GaSb in F-43m, in tension along [100], other stresses relaxed by RPBE -> true tensile stress at 15% strain 7.47 GPa, true tensile stress at 17.5% strain 8.34 GPa, true tensile stress at 20% strain 9.00 GPa, true tensile stress at 22.5% strain 9.52 GPa, true tensile stress at 25% strain 9.91 GPa, true tensile stress at 27.5% strain 10.1 GPa
NiSi2 in Fm-3m, fluorite-type structure, in tension along [100], other stresses relaxed by RPBE (remark: past the first instability in r2SCAN) -> true tensile stress at 55% strain 26.0 GPa, true tensile stress at 57.5% strain 26.3 GPa, true tensile stress at 60% strain 26.5 GPa, true tensile stress at 62.5% strain 26.6 GPa, true tensile stress at 65% strain 26.5 GPa, true tensile stress at 67.5% strain 26.3 GPa
Hf in P63/mmc, in tension along [10-10], other stresses relaxed by GGA-PBEsol -> true tensile stress at 1% strain 1.49 GPa, true tensile stress at 2.5% strain 3.54 GPa, true tensile stress at 5% strain 6.46 GPa
orthorhombic Ag3Sn in Pmmn, no. 59, D0a, axes ordered b < c < a, [100] tension with all other stress components relaxed to zero by GGA-PBEsol -> true tensile stress at 10% strain 3.17 GPa, true tensile stress at 10.6% strain 3.10 GPa, true tensile stress at 11.2% strain 2.93 GPa, true tensile stress at 12.5% strain 2.50 GPa
cubic ZrN in Fm-3m, no. 225, constant hydrostatic P = 4 GPa, tension ∥ [111], other σij relaxed, σ and ε referenced to the state under P alone by GGA-PBEsol -> true tensile stress at 15% strain 49.0 GPa, true tensile stress at 17.5% strain 56.6 GPa, true tensile stress at 20% strain 63.6 GPa
hexagonal HfB2 in P6/mmm, no. 191, AlB2 prototype, [2-1-10] tensile loading, all other stresses zero by r²SCAN (remark: past the first instability in r2SCAN) -> true tensile stress at 27.5% strain 62.7 GPa, true tensile stress at 30% strain 61.9 GPa, true tensile stress at 32.5% strain 60.2 GPa
Co in Fm-3m, in tension along [100], other stresses relaxed by r²SCAN -> true tensile stress at 1% strain 1.63 GPa, true tensile stress at 2.5% strain 4.30 GPa, true tensile stress at 5% strain 8.94 GPa, true tensile stress at 7.5% strain 13.4 GPa, true tensile stress at 10% strain 18.0 GPa, true tensile stress at 12.5% strain 21.9 GPa
tetragonal SiO2 in P41212, no. 92, α-cristobalite type, uniaxial-stress tension in the [001] direction, remaining stresses relaxed by RPBE (remark: past the first instability in r2SCAN) -> true tensile stress at 32.5% strain 34.9 GPa, true tensile stress at 35% strain 38.7 GPa, true tensile stress at 37.5% strain 42.4 GPa, true tensile stress at 40% strain 46.0 GPa, true tensile stress at 42.5% strain 49.3 GPa, true tensile stress at 43.8% strain 50.7 GPa
tetragonal NbAl3 in I4/mmm, no. 139, D022 structure, uniaxial tension along [100] at a constant hydrostatic pressure of 4 GPa, all other stress components relaxed, stress and strain measured from the hydrostatic state by RPBE (remark: past the first instability in r2SCAN) -> true tensile stress at 15% strain 22.2 GPa, true tensile stress at 15.6% strain 21.8 GPa, true tensile stress at 16.2% strain 20.7 GPa, true tensile stress at 17.5% strain 2.44 GPa
tetragonal Pt2Si in I4/mmm, no. 139, tensile axis ∥ [001], all other σij = 0 by r²SCAN (remark: past the first instability in r2SCAN) -> true tensile stress at 47.5% strain 34.3 GPa
WS2 in P63/mmc, 2H polytype, in tension along [10-10], other stresses relaxed by rev-vdW-DF2 -> true tensile stress at 15% strain 22.4 GPa, true tensile stress at 17.5% strain 24.3 GPa, true tensile stress at 20% strain 25.9 GPa, true tensile stress at 22.5% strain 27.0 GPa, true tensile stress at 25% strain 27.8 GPa, true tensile stress at 27.5% strain 28.0 GPa
orthorhombic NiGe in Pnma, no. 62, structure type MnP, lattice parameters b < a < c, [100] tensile test under uniaxial stress conditions by RPBE -> true tensile stress at 15% strain 7.95 GPa, true tensile stress at 17.5% strain 9.18 GPa, true tensile stress at 20% strain 10.0 GPa, true tensile stress at 22.5% strain 10.7 GPa, true tensile stress at 25% strain 10.8 GPa, true tensile stress at 26.2% strain 10.6 GPa